Simulation summary

| Formula | Symmetry | System | Functional | Remark | Result |
|---|---|---|---|---|---|
| Ti-Co-Ni-Zn compound TiCoNiZn | I$\bar{4}$m2, No. 119 | - | DFT (r2SCAN) | - | electronic DOS in a window of about ±0.4 eV centered on the Fermi energy 0.537 states/eV per atom |
| Y$_6$RhTe$_2$ (yttrium rhodium telluride) | P31m, No. 157 | neutral yttrium antisite on the tellurium site (Y$_{\mathrm{Te}}$), periodic cell with 27 atoms | DFT-PBEsol | - | electronic DOS in a window of about ±0.4 eV centered on the Fermi energy 0.996 states/eV per atom |
| MnCoO$_4$ (manganese cobalt oxide) | Imma, No. 74 | chromium-for-manganese substitution (Cr$_{\mathrm{Mn}}$), site fraction 1/4 | DFT (r2SCAN) | - | total magnetization of the cell 15.01 Bohr magnetons; largest atomic spin magnetic moment 2.654 Bohr magnetons |
| Mo6BiSe8 | R-3 | - | r2SCAN+rVV10 | - | electronic DOS in a window of about ±0.4 eV centered on the Fermi energy 0.365 states/eV per atom |
| Zn3S2Te | R3m | neutral O interstitial, 24-atom cell, from the pure elements | SevenNet-0 (machine-learned potential) | - | energy of formation -0.11 eV |
| Hf$_6$O (hafnium oxide) | R$\bar{3}$, No. 148 | neutral missing hafnium atom (v$_{\mathrm{Hf}}$), supercell of 28 atoms, under oxygen-rich conditions | DFT-PBEsol | - | energy of formation 2.03 eV |
| LaCr$_4$Se$_8$ (lanthanum chromium selenide) | R$\bar{3}$m, No. 166 | manganese-for-chromium substitution (Mn$_{\mathrm{Cr}}$) (site 2 of 2), site fraction 1/8 | DFT (LDA) | doubtful: it includes the strain energy of another functional's geometry | substitutional energy 0.09 eV |
| TiMnIrZn | F-43m | - | DFT (LDA) | - | electronic DOS in a window of about ±0.2 eV centered on the Fermi energy 1.115 states/eV per atom; average v$_F$ 1.554 10⁵ m/s; spin polarisation near the Fermi level -84.47 %; largest atomic spin magnetic moment 2.223 Bohr magnetons |
| Sn2HfF8 | - | sheet | BLYP | - | electron affinity 1.43 eV |
| Au$_3$In$_3$BiSb$_2$ (gold indium bismuth antimonide) | P3m1, No. 156 | (11$\bar{2}$0) surface, 6.9 Å slab | DFT (r2SCAN) | - | WF 4.32 eV |
| NiAlS$_2$ (nickel aluminum sulfide) | I$\bar{4}$2d, No. 122 | - | MACE-MPA-0 (machine-learned potential) | - | average volume per atom 17.9 Å³/atom |
| La-Ag-In-Ga compound La$_2$Ag$_4$InGa$_3$ | P$\bar{4}$m2, No. 115 | - | DFT (r2SCAN) | - | length of lattice vector a 4.447 Å; lattice constant c 11.10 Å |
| CaNiPt$_3$O$_8$ (calcium nickel platinum oxide) | R$\bar{3}$m, No. 166 | neutral missing oxygen atom (v$_{\mathrm{O}}$) (next to 1 Ni and 2 Pt), 26-atom host supercell, chemical potentials taken from the elemental phases | hybrid DFT (HSE06) | - | energy of formation 2.72 eV |
| MnPS$_3$ | C2/m, No. 12 | cobalt-for-manganese substitution (Co$_{\mathrm{Mn}}$), site fraction 1/6 | MACE-MPA-0 (machine-learned potential) | doubtful: it includes the strain energy of another functional's geometry | substitutional energy 1.15 eV |
| Ir-Cu-Al compound IrCu$_3$Al$_6$ | P3m1, No. 156 | (11$\bar{2}$0) surface, 4.1 Å slab | DFT (r2SCAN) | - | electronic DOS in a window of about ±0.2 eV centered on the Fermi energy 0.463 states/eV per atom |
| HfGe$_3$Si$_2$N$_8$ | C2/m, No. 12 | phosphorus-for-nitrogen substitution (P$_{\mathrm{N}}$) (next to 1 Ge, 1 Hf and 2 Si), site fraction 1/16 | mBJ | - | calculated maximum bandgap in the neighbourhood of the Fermi energy 0.981 eV; calculated energy gap between occupied and unoccupied states 0.981 eV |
| Mg-Sc-Cu compound MgSc$_6$Cu$_5$ | Cmmm, No. 65 | - | BEEF-vdW | doubtful: it includes the strain energy of another functional's geometry | ΔH$_f$ -0.20 eV/atom |
| delafossite CoPtO$_2$ | - | molybdenum-for-cobalt substitution (Mo$_{\mathrm{Co}}$), site fraction 1/7 | DFT (r2SCAN) | - | substitutional energy 0.46 eV |
| Hf-Zr-Mn-Fe compound HfZrMnFe | F$\bar{4}$3m, No. 216 | neutral zirconium antisite on the iron site (Zr$_{\mathrm{Fe}}$), periodic cell with 32 atoms | hybrid DFT (HSE06) | - | electronic DOS in a window of about ±0.4 eV centered on the Fermi energy 0.393 states/eV per atom; spin polarisation near the Fermi level -2.19 %; total magnetization of the cell 1.214 Bohr magnetons; largest atomic spin magnetic moment 0.728 Bohr magnetons |
| Cd$_3$MgTe$_2$Se$_2$ | Cmm2, No. 35 | - | hybrid DFT (HSE06) | - | crystal density 5.111 g/cm^3; avg. NN distance r$_{NN}$ 2.679 Å; length of lattice vector a 8.936 Å; b-axis lattice constant 8.940 Å; lattice constant c 6.301 Å; average distance from Te to its 4 nearest neighbors 2.803 Å |
| Ca-Ag-Ga compound Ca$_3$Ag$_2$Ga | P4/mmm, No. 123 | lanthanum-for-calcium substitution (La$_{\mathrm{Ca}}$) (next to 8 Ag), with 3.7% lanthanum | DFT (r2SCAN) | - | electronic DOS in a window of about ±0.4 eV centered on the Fermi energy 0.589 states/eV per atom |
| ordered Hf$_{0.6}$Ti$_{0.4}$C | Immm, No. 71 | - | DFT-PBEsol | - | incompressibility 256 GPa |
| Ir4BiSb3Se4 | R3 | - | PET-MAD-S 1.6 (machine-learned potential) | - | incompressibility 119 GPa |
| AlGa$_4$N$_3$P$_2$ | C2, No. 5 | - | DFT (r2SCAN) | - | harmonic mean of the directional hole effective masses 0.389 m₀ |